First-principles data

crystal, space group, method, mean density of states in a window of roughly ±0.4 eV centred on E_F [states/eV per atom]
orthorhombic Au5Ba2Pt5, Pmmm, AM05, 0.463